Computed values

H2S (space group #142) was studied in r2SCAN+rVV10, where its H–S nearest-neighbor distance equals 1.34 Å.